Within HSE06-D3(BJ)//r2SCAN+rVV10 with a ωB97M-V cluster correction, the reaction Si-H* + AlMe2Cl → Si-Me* + AlHMeCl (ligand's swap with surface hydrogen) on Si(100)-(2×1), with one H on each dimer atom (1.18 nm² cell) (remark: not checked against measurements) is found to have an activation barrier (from the adsorbed state) of 1.20 eV, a transition-state energy (relative to the separated reactants) of 0.56 eV, a reverse barrier (from the adsorbed products) of 1.11 eV and an overall barrier (largest rise from any state to a later one, desorption included) of 1.20 eV.